Within PBE0, LiH [Fm-3m] is found to have a top Γ-point phonon frequency ν_max with the long-range dipole-dipole (LO-TO) correction of 1130 cm⁻¹ and a Γ-point LO phonon wavenumber of 1130 cm⁻¹. As measured, it has a zone-centre LO phonon of 1109 cm⁻¹ (7Li isotope, infrared reflectivity).
rock-salt TiN [Fm-3m] was studied in optB86b-vdW (remark: the same as without the splitting, since it is a metal in optB86b-vdW), where its top Γ-point phonon frequency ν_max with the long-range dipole-dipole (LO-TO) correction equals 528 cm⁻¹.